MgHgTeSe in Cm by TASK -> conduction-band effective mass 0.18 m₀
In2TeS5 in P1 by MVS -> conduction-band effective mass 1.00 m₀
CsSbTe2 in R-3m by MVS -> conduction-band effective mass 0.22 m₀
rubidium potassium zinc antimonide RbKZn2Sb2 in P-3m1 by vdW-DF3-opt2 -> conduction-band effective mass 0.04 m₀
H5NCl2 in Imm2 by rVV10 -> conduction-band effective mass 0.45 m₀
RbAgH2Cl4 in I222 by GGA-PBEsol -> conduction-band effective mass 0.45 m₀
Ac2NTeI in C2/m by GGA-PBEsol -> conduction-band effective mass 0.31 m₀
calcium scandium oxide Ca3Sc4O9 in R-3 by r²SCAN -> conduction-band effective mass 1.03 m₀
Ag2ZnSiSTe3 in Cm by r²SCAN -> conduction-band effective mass 0.13 m₀
Li2HgSiSe4 in I-42m by PBEsol+U -> conduction-band effective mass 0.16 m₀
magnesium yttrium hafnium oxide MgY2HfO6 in R-3 by HSEsol -> conduction-band effective mass 0.61 m₀
scandium yttrium nitride Sc2YN3 in P21/m by HSE (remark: doubtful) -> conduction-band effective mass 0.25 m₀